HSE06+D3 gives C6H10Cl4N4Pt (space group P-1) (at 3 GPa) a maximum distance from Pt to its first-shell neighbors of 2.289 angstrom and a ΔV/V0 of -14.54 %.

PET-OMat-S (machine-learned potential) gives Sn4CuAuCo2 (space group P-3m1, trigonal) a lowest zone-center optical phonon frequency (negative if imaginary) of 62.15 1/cm.

HSE06 gives CrB-type VB (-2.25% strain applied along the [100] axis) a calculated bandgap of 0.00 eV. Measurements on unstrained VB (Cmcm) find a band gap of 0 eV (metallic, no gap).

DD-r²SCANH predicts that CO2 (space group Pbcn, orthorhombic) (under an applied pressure of 4 GPa) has a calculated direct band gap of 11.65 eV.

MACE-MPA-0 (machine-learned potential) gives Sn2GaAu2 (space group Cmc21, orthorhombic) an E_f of -0.14 eV/atom.

PBEsol gives Ru8Co (space group I4/mmm) a cell volume per atom of 13.4 Å3/atom.

r2SCAN predicts that AuLa (space group P63/mmc, hexagonal) (in the unit cell of LaPt) has an avg. NN distance rNN of 2.950 angstrom and a mean bond length between the Au site and its 8 nearest neighbours of 2.992 angstrom.

MACE-MPA-0 (machine-learned potential) predicts that Ni2AgIn2 (space group P3m1) (remark: without LO-TO splitting) has an ω_max(Γ) of 198 1/cm.